Crystal  Space group  Functional  Bulk modulus [GPa]
Cs2FeO4  #62  r²SCAN+U  26